Formula, Case, Theory, Remark, "Mean ICOHP per F-Ga bond, added F with 1 Ga neighbors [eV]", Average covalent bond order ICOBI between F and Ga for newly added F bonded to 1 Ga
"(0001)-oriented GaN with NH2 (θ = 0.75) and NH3 (θ = 0.25) preadsorbed on separate top Ga atoms, plus HF adsorbed at an areal density of 3.8 × 10¹⁴ cm⁻²", 1.05 nm² cell, r2SCAN+rVV10, from a provisional projection; the polar slab has an unscreened field, -6.26, 0.55